We ran r²SCAN+rVV10 on the (001) surface of Sc5SiTe5 [C2/m] and found that its surface energy σ is 0.68 J/m^2.